| crystal | symmetry | experiment | functional | result |
|---|---|---|---|---|
| BaPd₂As₂ | I4/mmm, tetragonal | - | DFT (r2SCAN) | density 7.47 g/cm³; energy above competing phases 16 meV/atom; cohesive energy 4.03 eV/atom; states at Fermi level 0.43 per eV per atom |
| Ba₃Fe₂O₅(OH)₄ | P1, triclinic | - | r²SCAN+rVV10 | density 5.67 g/cm³; energy above competing phases 48 meV/atom; cohesive energy 4.85 eV/atom |
| VPdAs | Pnma, orthorhombic | - | DFT (r2SCAN) | density 8.32 g/cm³; energy above competing phases 58 meV/atom; cohesive energy 4.33 eV/atom; states at Fermi level 0.27 per eV per atom |
| MgSe | P4₂/mnm, tetragonal | MgSe (phase not stated): cohesive energy = 662 kJ/mol (heats of formation); MgSe (rock salt, Fm-3m): density = 4.21 g/cm³ | DFT (r2SCAN) | density 3.13 g/cm³; energy above competing phases 30 meV/atom; cohesive energy 3.56 eV/atom |
| MgAgSn | R-3m | - | DFT (r2SCAN) | density 5.97 g/cm³; cohesive energy 2.65 eV/atom; states at Fermi level 0.393 per eV per atom |
| Cs₂CuHgO₃ | Imma, orthorhombic | - | DFT (r2SCAN) | density 5.20 g/cm³; energy above competing phases 119 meV/atom; cohesive energy 2.98 eV/atom; states at Fermi level 0.11 per eV per atom |
| Tl₃WO₃F₃ | Cm, monoclinic | - | r²SCAN+rVV10 | density 8.39 g/cm³; energy above competing phases -28 meV/atom; cohesive energy 4.76 eV/atom |
| Pa2Mo2O11 | C2/m | - | DFT (r2SCAN) | density 4.71 g/cm³ |
| CsRbZrI₆ | F-43m, cubic | - | r²SCAN+rVV10 | density 4.62 g/cm³; energy above competing phases 5 meV/atom; cohesive energy 3.25 eV/atom |
| Ni₂F₅ | P-1, triclinic | - | r²SCAN+U | density 4.51 g/cm³; energy above competing phases 69 meV/atom |
| BiCuI₄ | Imma, orthorhombic | - | r²SCAN+rVV10 | density 5.87 g/cm³; energy above competing phases 57 meV/atom; cohesive energy 2.43 eV/atom |
| Zr2SBr2 | R-3m | - | r²SCAN+rVV10 | density 5.66 g/cm³; cohesive energy 5.18 eV/atom; states at Fermi level 0.068 per eV per atom |